Calculated properties

Compound  Symmetry  Functional  Result
Cu$_8$HfSi$_3$S$_{12}$  P1  B3LYP  theoretical band gap with SOC 2.68 eV; crystallographic density D$_x$ 4.11 g/cm3; energy relative to competing phases 21 meV/atom
Sn$_{24}$Ge$_7$O$_{37}$(SeO$_3$)  P1  r²SCANh  theoretical band gap with SOC 2.58 eV; crystallographic density D$_x$ 5.59 g/cm3; energy relative to competing phases 168 meV/atom
CdZn$_{15}$Al$_{16}$O$_{16}$N$_{16}$  Cm  r²SCANh  theoretical band gap with SOC 3.19 eV; crystallographic density D$_x$ 4.70 g/cm3; energy relative to competing phases 17 meV/atom
PbMg$_8$Hg$_3$Se$_{12}$  P1  HSEsol  theoretical band gap with SOC 1.49 eV; crystallographic density D$_x$ 4.94 g/cm3; energy relative to competing phases 60 meV/atom
Y7InTa24N48  Cm  r²SCANh  theoretical band gap with SOC 1.46 eV; crystallographic density D$_x$ 10.59 g/cm3; energy relative to competing phases 73 meV/atom
Hf$_{15}$SnO$_{32}$  P1  HSE  theoretical band gap with SOC 5.31 eV
GaAl$_7$O$_{12}$  R$\bar{3}$  HSE  theoretical band gap with SOC 7.46 eV; crystallographic density D$_x$ 4.35 g/cm3; energy relative to competing phases 9 meV/atom
In7GaSb8  F-43m  HSE06+D3  theoretical band gap with SOC 0.20 eV; crystallographic density D$_x$ 5.87 g/cm3; energy relative to competing phases 9 meV/atom
Cu$_{16}$CdZn$_7$Si$_8$S$_{32}$  Cm  r²SCANh  theoretical band gap with SOC 2.49 eV; crystallographic density D$_x$ 4.06 g/cm3; energy relative to competing phases 4 meV/atom
La$_{24}$In$_7$AlO$_{48}$  Cm  r²SCANh  theoretical band gap with SOC 4.22 eV; crystallographic density D$_x$ 6.29 g/cm3; energy relative to competing phases 32 meV/atom
Mg8Zn7GeSi16As32  I-4  r²SCANh  theoretical band gap with SOC 0.62 eV; crystallographic density D$_x$ 4.11 g/cm3; energy relative to competing phases 37 meV/atom
Gd$_7$LuMo$_{12}$O$_{48}$  Cm  HSE  theoretical band gap with SOC 5.02 eV
Ag$_{16}$In$_7$SbB$_8$S$_{32}$  I$\bar{4}$  HSE  theoretical band gap with SOC 1.51 eV; crystallographic density D$_x$ 4.77 g/cm3; energy relative to competing phases 50 meV/atom
Ag16BiAl7B8O32  I-4  HSE  theoretical band gap with SOC 1.50 eV; crystallographic density D$_x$ 6.30 g/cm3; energy relative to competing phases 97 meV/atom
Pd$_8$SnSe$_{15}$O$_{40}$  P1  HSE06+D3  theoretical band gap with SOC 2.54 eV; crystallographic density D$_x$ 5.17 g/cm3; energy relative to competing phases 50 meV/atom
SrZn$_7$O$_8$  Cm  HSE  theoretical band gap with SOC 2.68 eV; crystallographic density D$_x$ 5.44 g/cm3; energy relative to competing phases 71 meV/atom